Calculated properties

[LAK on r²SCAN geometries] O-substituted 3C-SiC (F-43m, 1.56% of the Si sublattice, dopant concentration 7.6×10²⁰ cm⁻³), periodic array of neutral dopants, at the undoped r2SCAN lattice, site symmetry mm2, no spin-orbit coupling (remark: not checked against measurements): calculated host bandgap before doping = 2.134 eV
[B3LYP-D4/C-PCM with 12 explicit outer waters] uncharged aqueous species [Ru(C₁₀H₁₃N₂O₈)(H₂O)], octahedral, doublet, ligand bound by 2 amine N and 3 carboxyl O, protonated at carboxyl O; ligand, in any protonation state: ethylenediaminetetraacetate: ⟨r(Ru–O_carboxyl)⟩ = 2.020 Å, mean ruthenium–amine nitrogen bond length = 2.115 Å, mean Ru–O(water) bond distance = 2.135 Å, hydrogen-bond number N_HB (donor: solute, acceptor: outer waters) = 2, no. of H-bonds accepted from outer H₂O = 6
[rev-vdW-DF2] CH₃CH₂I(ads) → CH₂CH₂I(ads) + H(ads) on Ru(0001) with 1.3 nm⁻² of preadsorbed 2,3-dimethylbutadiene, 1.59 nm² cell, dmbd: 2,3-dimethylbutadiene (remark: this method missed its lab check on clean surfaces' barriers; any barrier to entering the layer is left out; a reactant or product has no intact minimum; further bonds break past the saddle): transition-state level on the energy profile, with the gas-phase reactant as zero = -1.15 eV
[RPBE] ZrAl₃ (I4/mmm), D023 structure, in tension along [001], other stresses relaxed: true stress σ at a tensile strain of 1% = 1.79 GPa, true stress σ at a tensile strain of 2.5% = 4.29 GPa, true stress σ at a tensile strain of 5% = 8.17 GPa, true stress σ at a tensile strain of 7.5% = 11.6 GPa, true stress σ at a tensile strain of 10% = 14.5 GPa, true stress σ at a tensile strain of 12.5% = 16.7 GPa